DFT results

As measured, IrSn2 (Fm-3m) has a band gap of 0 eV (a metal, no gap). According to HSE06 hybrid DFT, IrSn2 (P42/mnm) has a computed E_g of 0.00 eV.
In experiments on unstrained AlLaO3 (perovskite, R-3c), the band gap is 5.6 eV. According to rMGGAC, rhombohedral perovskite AlLaO3 (+2.4% uniaxial strain along [1-100]) has a computed E_g of 4.07 eV.
At the DFT (PBEsol) level, trigonal Hf2YN3 (P-3m1) (-1% uniaxial strain along [0001]) shows a computed E_g of 0.00 eV.
At the HISS level, Be2HgZnSe4 (Cm) (+1.8% shear strain between [100] and [010]) shows a computed E_g of 2.45 eV.
At the r2SCAN+SOC level, trigonal NiIr2 (P-3m1) shows a computed E_g of 0.00 eV.
According to mBEEF, monoclinic CaSr2BaSe4 (P2/m) has a computed E_g of 2.86 eV.
At the DD-RSH-CAM level, MgCdZn3Se5 (R3m) shows a computed E_g of 2.62 eV.
At the HSE06 hybrid DFT level, monoclinic Sn2Si2CGe3 (Cm) shows a computed E_g of 0.00 eV.
At the r2SCAN meta-GGA level, cubic CuMoZr2 (Fm-3m) shows a computed E_g of 0.00 eV.
At the HSE06 hybrid DFT level, trigonal AlGa3N2As2 (P3m1) shows a computed E_g of 0.00 eV.
At the HSE06+D3(BJ) level, trigonal Sn2VS5Se (P3m1) (on the lattice of ZrSn2S5Se) shows a computed E_g of 0.00 eV.
At the AM05 level, orthorhombic AlSc2N3 (Immm) (at 6 GPa) shows a computed E_g of 0.34 eV.
According to DSH, scheelite ZrGeO4 has a computed E_g of 7.04 eV.
At the HSEsol level, cubic GaMg3 (Pm-3m) shows a computed E_g of 0.00 eV.
According to PBE0, trigonal In2NP (P3m1) (at 0.5 GPa) has a computed E_g of 0.41 eV.
According to PBEsol+SOC, tetragonal CuZrHf (I4mm) has a computed E_g of 0.00 eV.